Computed values

r²SCAN gives SnPbCd2Rb4 [Amm2, No. 38] an energy separation between the two highest valence bands of 0.43 eV.
r²SCAN+rVV10 predicts that C15H12N2O6 [P-1, No. 2] has an energy separation between the two highest valence bands of 0.01 eV.